DFT-r2SCAN predicts that MgBeC (No. 129) has an average volume per atom of 9 Å^3/atom.

r2SCAN, of the electrons alone, at long wavelengths gives BaTiO3 (P4bm) a refractive index of 2.314 and a birefringence magnitude of 0.075. As measured, BaTiO3 (cubic) has a refractive index of 2.42 (at 633 nm, above Curie temperature). As measured, BaTiO3 (tetragonal, P4mm) has a size of the birefringence of 0.055 (single crystal, at 589 nm, 298 K).

DFT-r2SCAN predicts that LiZrPtTl (No. 216) has an optical permittivity ε_opt of 18.05.

DFT-r2SCAN gives Na4Zr2Si3O12 (R-3c) an optical permittivity ε_opt of 2.93, a minimum optical vibrational frequency of 43 cm-1, a highest zone-centre vibrational frequency including the LO shift of 1103 cm-1 and a polar coupling factor 1/ε(∞) − 1/ε(0) of 0.258.

isotropic Eliashberg theory in PBEsol predicts that A15 Nb3Pb (Pm-3n) has a T_c (isotropic Migdal–Eliashberg) of 26.2 K. Experiment gives it a superconducting temperature of 8 K (A15).

an independent-particle absorption spectrum (r2SCAN+rVV10, shifted to HSE06's gap) predicts that 1T-SnSeS has a birefringence Δn at 589 nm of 0.092, a refractive index n (λ = 589 nm) of 3.27 and a calculated absorption onset offset E_onset − E_g of 0.58 eV.

PBEsol with the coupling to phonons gives NaIn2 (Imma) an electronic specific heat coefficient γ of 4.75 mJ/(mol K²).

r2SCAN+rVV10 predicts that TlTaO2I2 (No. 123) has a calculated density of 7.38 g/cm^3, a signed distance to the hull of all other phases (positive above) of 145 meV atom⁻¹ and an E_coh of 4.90 eV per atom.